Within r2SCAN+rVV10, the (105) surface of Ag3InGa2Se6 (I-4) (ending in Se over Ga, Se and InSe, from the bulk band edges) is found to have a CBM depth below vacuum of 5.0 eV.
A (010) slab of MgTeO$_{4}$ (P2/c) (outermost layer 2 O, subsurface Mg, from the bulk band edges) was studied in DFT-HSE06, where its CBM depth below vacuum equals 4.9 eV.
Within DFT-HSE06, the (110) surface of HgCdS2 (Pna21) (ending in HgS over CdS, from the bulk band edges) is found to have a CBM depth below vacuum of 4.9 eV.
Within DFT-HSE06, the (30-1) surface of ZnBeSe2 (Cm) (ending in Zn2Be2Se3 over Se, from the bulk band edges) is found to have a CBM depth below vacuum of 2.8 eV.
Within DFT-HSE06, a (10$\bar{1}$) slab of Ca$_{2}$HfSnN$_{4}$ (P2/m) (outermost layer N, subsurface CaSn, from the bulk band edges) is found to have a CBM depth below vacuum of 2.0 eV.
A (010) slab of VO(S$_{2}$O$_{7}$)(SO$_{4}$) (P$\bar{1}$) (outermost layer O, subsurface 4 O, from the bulk band edges) was studied in DFT-HSE06, where its CBM depth below vacuum equals 8.7 eV.
Within r2SCAN+U, a (010) slab of Fe$_{11}$O$_{12}$ (P$\bar{1}$) (outermost layer Fe$_{4}$O$_{3}$, subsurface O, from the bulk band edges) is found to have a CBM depth below vacuum of 2.3 eV.
A (100) slab of VO$_{3}$ (C2/m) (outermost layer O, subsurface O, from the bulk band edges) was studied in DFT-HSE06, where its CBM depth below vacuum equals 6.0 eV.
Within DFT-HSE06, a (100) slab of Ca$_{2}$ZrS$_{4}$ (Pbam) (outermost layer S, subsurface S and Ca, from the bulk band edges) is found to have a CBM depth below vacuum of 3.9 eV.
Within DFT-r2SCAN, the (221) surface of SrCa3F8 (Pm-3m) (ending in half a plane of F over 2 Ca, from the bulk band edges) is found to have a CBM depth below vacuum of 0.3 eV.
Within DFT-HSE06, a (311) slab of CaY$_{2}$O$_{4}$ (Fd$\bar{3}$m) (outermost layer a half layer of Y, subsurface 3 O, from the bulk band edges) is found to have a CBM depth below vacuum of 0.0 eV.
Within DFT-HSE06, the (001) surface of Sr3Cu2O5 (Immm) (ending in O over Sr, from the bulk band edges) is found to have a CBM depth below vacuum of 1.1 eV.
A (001) slab of ordered Ba$_{0.5}$Sr$_{0.5}$Nb$_{2}$O$_{6}$ (P4/mmm) (outermost layer a half layer of SrO$_{2}$, subsurface Nb$_{2}$O$_{4}$, from the bulk band edges) was studied in DFT-r2SCAN, where its CBM depth below vacuum equals 4.0 eV.
A (001) slab of CuInSnSe$_{4}$ (I$\bar{4}$) (outermost layer a half layer of Sn, subsurface 2 Se, from the bulk band edges) was studied in DFT-HSE06, where its CBM depth below vacuum equals 4.2 eV.
The (001) surface of EuGeS3 (P-1) (ending in 3 S over Eu, from the bulk band edges) was studied in r2SCAN+rVV10, where its CBM depth below vacuum equals 3.5 eV.
Within r2SCAN+rVV10, the (10-11) surface of Rb3Nb2Br9 (P63/mmc) (ending in Br over Rb, from the bulk band edges) is found to have a CBM depth below vacuum of 3.9 eV.
A (010) slab of Rb$_{2}$MnTe$_{2}$ (Ibam) (outermost layer Rb, subsurface Te, from the bulk band edges) was studied in DFT-HSE06, where its CBM depth below vacuum equals 0.9 eV.
Within DFT-r2SCAN, the (001) surface of Cu2GaAlSe4 (I-4) (ending in half a plane of CuGa over 2 Se, from the bulk band edges) is found to have a CBM depth below vacuum of 4.2 eV.
Within DFT-r2SCAN, a (100) slab of α-cadmium diphosphide (outermost layer Cd, subsurface P, from the bulk band edges) is found to have a CBM depth below vacuum of 3.2 eV.
A (001) slab of C$_{14}$H$_{16}$Ag$_{2}$F$_{6}$N$_{6}$O$_{8}$S$_{2}$ (C2/m) (outermost layer O, subsurface 2 H, from the bulk band edges) was studied in DFT-HSE06, where its CBM depth below vacuum equals 3.7 eV.
Within DFT-HSE06, a (121) slab of La$_{2}$IrO$_{5}$ (I4/m) (outermost layer O, subsurface O and LaIrO, from the bulk band edges) is found to have a CBM depth below vacuum of 4.1 eV.
Within DFT-HSE06, a (100) slab of TeSe$_{5}$ (C2) (outermost layer 2 Se, subsurface TeSe, from the bulk band edges) is found to have a CBM depth below vacuum of 4.0 eV.
The (103) surface of Ti2O3 (Immm) (ending in TiO over O, from the bulk band edges) was studied in r2SCAN+U, where its CBM depth below vacuum equals 2.3 eV.
Within r2SCAN+rVV10, a (001) slab of AgBi$_{2}$F$_{12}$ (P$\bar{1}$) (outermost layer F, subsurface F and BiF, from the bulk band edges) is found to have a CBM depth below vacuum of 8.8 eV.